Computed values

## dimagnesium carbide (Fm3̄m, no. 225), +2.25% (110) biaxial strain
r2SCAN+D4 results
strain energy: 9.336 meV per atom
avg. in-plane stress (+ = tension): 4.811 GPa

## Y₂SnS (R3̄m, no. 166), in the unit cell of Y₂GeS
HSEsol results
DOS within ~0.2 eV of E_F: 0.343 states/eV per atom
mean magnitude of the group velocity on the Fermi surface: 4.980 10⁵ m/s